Calculated properties

## SnPb3Se4, isolated sheet
PBE results
remark: doubtful: it includes the strain energy of another functional's geometry
enthalpy of mixing from the two-dimensional end members SnSe and PbSe of the same structure type: 1.592 meV per atom

## PdPtTe2 [R3m], phosphorus replacing tellurium (PTe) (next to 3 Pd), on 1 of 14 sublattice sites
PBE+D3(BJ) results
density of states within about 0.4 eV of the Fermi energy: 0.480 states/eV per atom